DFT results

formula & space group & system & functional & remark & result & measured \\
\hline
hexagonal Ni2In & P63/mmc & - & GGA-PBE & doubtful & electronic density of states near the Fermi level (within about 0.2 eV) 0.631 states/eV per atom & - \\
hcp copper & - & +1% uniaxial strain along [11-20] & GGA-PBE & - & electronic density of states near the Fermi level (within about 0.2 eV) 0.332 states/eV per atom; average Fermi velocity 9.619 10⁵ m/s; strain energy per atom 0.398 meV atom⁻¹; uniaxial stress (tension positive) 1.252 GPa & - \\
Ag1 Au1 Hg6 & R-3m, No. 166 & - & GGA-PBE & - & electronic density of states near the Fermi level (within about 0.2 eV) 0.321 states/eV per atom & - \\
Nb2AsP & Imm2 & -1.5% uniaxial strain along [010] & GGA-PBEsol & doubtful & electronic density of states near the Fermi level (within about 0.2 eV) 0.173 states/eV per atom & - \\
Ge4 Hf2 Nb1 Ta1 & Pmmm, No. 47 & +1.2% biaxial strain in the (001) plane & GGA-PBEsol & - & electronic density of states near the Fermi level (within about 0.2 eV) 0.488 states/eV per atom; strain energy per atom 2.371 meV atom⁻¹; average in-plane normal stress (+ tensile, − compressive) 2.087 GPa & - \\
HAsTe3 & R-3 & - & DFT-LDA & - & electronic density of states near the Fermi level (within about 0.2 eV) 0.463 states/eV per atom & - \\
RhTe (rhodium monotelluride) & Fm-3m, No. 225 & - & GGA-PBEsol & - & electronic density of states near the Fermi level (within about 0.2 eV) 0.786 states/eV per atom; energy per atom referenced to the P63/mmc structure 265.6 meV atom⁻¹ & - \\
Co3 Fe4 Ni1 & Im-3m, No. 229 & - & GGA-PBE & - & electronic density of states near the Fermi level (within about 0.2 eV) 1.067 states/eV per atom; spin polarization P close to the Fermi level -71.65 %; Hill-averaged shear modulus G_H 60.50 GPa; aggregate Young's modulus Y (VRH) 164.1 GPa; stiffness matrix element C11 216.7 GPa; stiffness matrix element C12 177.0 GPa & - \\
La2MgGe3Si3 & Amm2 & on the lattice of La2AgGe3Si3 & revPBE & - & electronic density of states near the Fermi level (within about 0.2 eV) 0.341 states/eV per atom & - \\
Ga2 Li1 Pd1 & Fm-3m, No. 225 & +1.6% biaxial strain in the (001) plane & GGA-PBEsol & - & electronic density of states near the Fermi level (within about 0.2 eV) 0.235 states/eV per atom; average Fermi velocity 10.33 10⁵ m/s; strain energy per atom 1.826 meV atom⁻¹; average in-plane normal stress (+ tensile, − compressive) 1.324 GPa & - \\
C1 N3 Ti4 & R-3m, No. 166 & -3% biaxial strain in the (0001) plane & r²SCAN & - & electronic density of states near the Fermi level (within about 0.2 eV) 0.343 states/eV per atom & - \\
Ge1 Si1 Ta1 Zr1 & Pmm2, No. 25 & - & GGA-PBEsol & - & electronic density of states near the Fermi level (within about 0.2 eV) 0.433 states/eV per atom & - \\
Al1 Co2 Fe1 & Fm-3m, No. 225 & - & LDA (VWN) & doubtful & electronic density of states near the Fermi level (within about 0.2 eV) 0.332 states/eV per atom; spin polarization P close to the Fermi level 37.88 % & - \\
CuO (cupric oxide) & P42/mmc, No. 131 & - & DFT-LDA & - & electronic density of states near the Fermi level (within about 0.2 eV) 0.547 states/eV per atom; average Fermi velocity 3.069 10⁵ m/s & - \\
Ga1 In2 Se3 & P-3m1, No. 164 & - & r²SCAN & - & electronic density of states near the Fermi level (within about 0.2 eV) 0.370 states/eV per atom & - \\
CrP (chromium phosphide) & P63/mmc, No. 194 & - & GGA-PBEsol & - & electronic density of states near the Fermi level (within about 0.2 eV) 0.606 states/eV per atom; average Fermi velocity 3.528 10⁵ m/s & - \\
NbAsBr & P3m1 & - & LDA (VWN) & - & electronic density of states near the Fermi level (within about 0.2 eV) 0.716 states/eV per atom; average Fermi velocity 3.625 10⁵ m/s & - \\
Ba1 Bi2 Pd2 & P4/mmm, No. 123 & - & GGA-PBE & - & electronic density of states near the Fermi level (within about 0.2 eV) 0.473 states/eV per atom; Hill-averaged shear modulus G_H 17.69 GPa; aggregate Young's modulus Y (VRH) 47.20 GPa; stiffness matrix element C11 83.21 GPa; stiffness matrix element C12 21.53 GPa; stiffness matrix element C13 35.54 GPa & - \\
Au1 In3 Ni4 & P-6m2, No. 187 & - & GGA-PBEsol & - & electronic density of states near the Fermi level (within about 0.2 eV) 1.067 states/eV per atom; spin polarization P close to the Fermi level -55.06 %; largest local magnetic moment (spin contribution) 0.575 μ_B & - \\
InGaCuO4 & R3m & -2% uniaxial strain along [0001] & PW91 & - & electronic density of states near the Fermi level (within about 0.2 eV) 0.235 states/eV per atom; spin polarization P close to the Fermi level -91.43 %; largest local magnetic moment (spin contribution) 0.604 μ_B & - \\
PdNiGeSi & P4mm & - & DFT-LDA & - & electronic density of states near the Fermi level (within about 0.2 eV) 0.290 states/eV per atom; average Fermi velocity 6.566 10⁵ m/s & - \\
Al1 Cu1 & P3m1, No. 156 & on the lattice of AgAl & GGA-PBE & - & electronic density of states near the Fermi level (within about 0.2 eV) 0.368 states/eV per atom & - \\
Ga1 Ge2 Sb1 Te5 & P3m1, No. 156 & +3% biaxial strain in the (0001) plane, other dimensions held & LDA+SOC & doubtful & electronic density of states near the Fermi level (within about 0.2 eV) 0.312 states/eV per atom & - \\
As2 Ga1 In2 N1 & P3m1, No. 156 & at 4.5 GPa & r²SCAN & - & electronic density of states near the Fermi level (within about 0.2 eV) 0.154 states/eV per atom & - \\
B2 WMo & Pm-3m & - & GGA-PBE & - & electronic density of states near the Fermi level (within about 0.2 eV) 0.542 states/eV per atom; energy per atom referenced to the Cmmm structure -9.43 meV atom⁻¹ & - \\
B1 Ga1 N1 Sb1 & R3m, No. 160 & at 6 GPa & GGA-PBEsol & - & electronic density of states near the Fermi level (within about 0.2 eV) 0.142 states/eV per atom & - \\
L10 NiFe & P4/mmm, No. 123 & -4.5% biaxial strain in the (001) plane, other dimensions held & GGA-PBE & - & electronic density of states near the Fermi level (within about 0.2 eV) 0.700 states/eV per atom; average Fermi velocity 4.086 10⁵ m/s; spin polarization P close to the Fermi level -3.87 %; largest local magnetic moment (spin contribution) 2.294 μ_B & unstrained Fe0.5Ni0.5 (alloy, Fm-3m): ordered moment = 2.54 μB (single crystal, for Fe, 300 K, disordered, neutron scattering) \\
Al1 Hf1 Lu1 Nb1 & Pmm2, No. 25 & - & GGA-PBEsol & - & electronic density of states near the Fermi level (within about 0.2 eV) 1.293 states/eV per atom; average Fermi velocity 2.535 10⁵ m/s & - \\
C3 Ta2 Zr1 & P-3m1, No. 164 & - & rev-vdW-DF2 & - & electronic density of states near the Fermi level (within about 0.2 eV) 0.290 states/eV per atom & - \\
C1 Ge2 Si1 & P-4m2, No. 115 & +1% uniaxial strain along [100] & SCAN & - & electronic density of states near the Fermi level (within about 0.2 eV) 0.052 states/eV per atom & - \\
NiSe (nickel selenide) & - & 2D sheet, +1% biaxial strain in its plane & GGA-PBE & - & electronic density of states near the Fermi level (within about 0.2 eV) 1.285 states/eV per atom; strain energy per atom 0.512 meV atom⁻¹; mean in-plane 2D stress (positive = tensile) 0.381 N/m & - \\
Al1 C2 Cr4 Sn1 & P-6m2, No. 187 & - & GGA-PBEsol & - & electronic density of states near the Fermi level (within about 0.2 eV) 0.940 states/eV per atom; spin polarization P close to the Fermi level -6.53 %; largest local magnetic moment (spin contribution) 0.501 μ_B & - \\